Simulation summary

Crystal, System, Method, Remark, Result
Cl-for-O substitution in amorphous Ga-Zn oxide with 1 Ga to every 2 Zn, "at an O site originally bonded to Ga at 1.92 Å, Zn at 1.96 Å, Zn at 1.99 Å, Zn at 2.09 Å", HISS, a learned potential made the glass; not checked against measurements; one site in one model; includes a lasting rearrangement of the glass, (+/-) level's depth below the conduction band minimum -0.36 eV
gaseous Mo(CO)(NH3), name: ammine(carbonyl)molybdenum, ωB97X-D3(BJ), -, charge on the Mo atom from Hirshfeld population analysis (HPA) 0.10 e; Hirshfeld charge on the CO ligand -0.31 e; Hirshfeld fragment charge of the coordinated ammonia molecule 0.22 e; Hirshfeld spin population ρ_spin(Mo) 3.87; Hirshfeld spin population of the CO ligand 0.03; Hirshfeld spin on the ammonia ligand 0.10
a-InGaZnO (In:Ga:Zn = 1:1:4), "O atom (neighbours Zn at 1.89 Å (which has 3 O), Zn at 1.99 Å (4 O), In at 2.22 Å (4 O), In at 2.35 Å (6 O); 2.11 Å from the defect) at an O vacancy holding one H (charge 0; as H on metal; the missing O was bonded to 2 In and 2 Zn; nearest metals In at 1.9 Å, In at 2.2 Å, Zn at 2.3 Å, Zn at 2.5 Å and In at 3.5 Å)", LAK on r²SCAN geometries, a learned potential made the glass; it may ionize in a larger cell; this form is never the stable one in HSE06, s-like net spin within the atom's PAW radius 0.005 electrons; p-orbital spin population in the atom's PAW sphere 0.066 electrons
gaseous IF5, name: iodine pentafluoride, binary-encounter-Bethe (BEB) theory on Hartree-Fock orbitals with an ωB97M-V threshold, not checked against measurements, electron-impact ionisation rate coefficient for Maxwellian electrons at kT = 2 eV 1.4e-17 m³/s; electron-impact ionisation rate coefficient for Maxwellian electrons at kT = 3 eV 2.2e-16 m³/s; electron-impact ionisation rate coefficient for Maxwellian electrons at kT = 5 eV 2.9e-15 m³/s; electron-impact ionisation rate coefficient for Maxwellian electrons at kT = 10 eV 2.7e-14 m³/s
binding of Cl⁻ to [Zn(H2O)6]²⁺ in aqueous solution to form [ZnCl(H2O)5]⁺ and H2O, -, r²SCAN-D4/SMD//B3LYP-D4 with 12 explicit outer waters, the same calculation in ωB97M-V/SMD missed its lab check; the method's mean absolute error on like measurements is 1.9 log units, base-10 logarithm of the binding constant K at 25 °C 0.5
reaction cyclo[CH2CH2CHCHCH]* → CpH* + H* on Ni/Si-terminated NiSi(010) (axes b < a < c), -, harmonic transition-state theory on rev-vdW-DF2, this method missed its lab check on barriers, decadic logarithm of the forward rate coefficient in s⁻¹ at 200 °C 10.5; decadic logarithm of the forward rate coefficient in s⁻¹ at 300 °C 11.0; decadic logarithm of the forward rate coefficient in s⁻¹ at 400 °C 11.3; log10 of the reverse reaction rate per site in s⁻¹ at unit coverages and 300 °C 6.6
the reaction CH2NH2* → CH2* + NH2* on Si-terminated C54-TiSi2(111), -, rev-vdW-DF2, this method missed its lab check, forward activation barrier from the adsorbed reactant 1.18 eV
bare (0001)-oriented ruthenium surface, "N atom (bonded to 2 C and Ti) of intact adsorbed Ti(NMe2)4, coverage 0.99 per nm²", RPBE ΔSCF on r²SCAN+rVV10 geometries, "its lab check passed, but had no case like this; the hole is probably overscreened in this small cell; a charge-transfer final state, so the main line may lie higher", Fermi-referenced N 1s XPS binding energy calibrated to a single measured peak 397.75 eV